DFT results

Compound  Space group  Theory  Result
ScHf2Sn  P4/mmm  DFT-r2SCAN  magnetic moment 0.00 μB/atom
ordered BeSn₀.₅Si₀.₅P₂  I4̄  DFT-r2SCAN  density 3.28 g/cm³; energy above competing phases 18 meV/atom; cohesive energy 3.99 eV/atom
TiTaSbO₆  P1̄  r²SCANh  formation energy -2.73 eV/atom
Ti2NbSi2  P4/mbm  DFT-r2SCAN  formation energy -0.80 eV/atom